| Crystal | System | Functional | Remark | Eigenstrain along the c axis [%] | Basal-plane strain upon cell relaxation [%] | Linear lattice strain per unit dopant concentration [Å³] | Calculated band gap change due to dopant-induced lattice strain alone [eV] |
|---|---|---|---|---|---|---|---|
| SnO2:S (P42/mnm, 1.04% of O sites, [S] = 5.7×10²⁰ cm⁻³) | periodic array of neutral dopants, at the undoped r2SCAN lattice, site symmetry m | DFT-r2SCAN | not checked against measurements; another form is close in energy, and other methods may prefer it | 0.175 | 0.286 | 4.34 | -0.084 |
| R3m-structured InGaZnO4 with 7.7×10²⁰ Se atoms per cubic centimeter in place of 1.56% of its O atoms | crystal with Ga and Zn in separate layers, periodic array of neutral dopants, site beside 1 Ga and 3 Zn, at the undoped r2SCAN lattice, site symmetry 3m | DFT-r2SCAN | not checked against measurements; another form is close in energy, and other methods may prefer it | 0.667 | 0.250 | 5.08 | -0.052 |